Calculated properties

Cu3Au-type Ir3V (+1.5% uniaxial strain along [001]) was studied in SevenNet-l3i5 (machine-learned potential), where its E_strained − E_unstrained equals 2.749 meV per atom and its σ (uniaxial, tension positive) equals 4.205 GPa.

Within DFT-PBEsol, 8H-SiC (+1.5% uniaxial strain along [0001]) is found to have an E_strained − E_unstrained of 3.790 meV per atom and a σ (uniaxial, tension positive) of 7.816 GPa.

tetragonal InScY2N4 (P4/mmm) (-1.5% biaxial strain in the (001) plane) was studied in vdW-DF3-opt1, where its E_strained − E_unstrained equals 7.652 meV per atom and its mean in-plane stress (negative in compression) equals -6.178 GPa.

antifluorite Mg2Si (+1% biaxial strain in the (111) plane) was studied in N12, where its E_strained − E_unstrained equals 1.849 meV per atom and its mean in-plane stress (negative in compression) equals 1.467 GPa.